Calculated properties

| Crystal | Space group | System | Method | Remark | γ_surf [J/m2] |
|---|---|---|---|---|---|
| Pb2OFCl | #67 | (110) surface, 10.6 Å film | revPBE | doubtful: it includes the strain energy of another functional's geometry | 0.24 |
| LiZnN | #216 | (110) surface, 7.0 Å film | PET-MAD-S 1.6 (machine-learned potential) | - | 1.09 |
| InGaBiI | #186 | (10-10) surface, 8.8 Å film | MACE-MPA-0 (machine-learned potential) | - | 0.10 |
| tetragonal PtS | - | (101) surface, 18.3 Å film | DFT-PBEsol | doubtful: it includes the strain energy of another functional's geometry | 0.94 |
| CsAlBr4 | #62 | (001) surface, 15.4 Å film | PET-OMAD-S (machine-learned potential) | - | 0.03 |
| Ti3CN2 | #12 | (100) surface, 4.5 Å film | DFT-PBEsol | - | 3.69 |
| chalcopyrite LiInTe2 | - | (110) surface, 6.9 Å film | DFT-PBE | - | 0.29 |
| MgFeF4 | #65 | (010) surface, 10.2 Å film | DFT-PBEsol | - | 0.63 |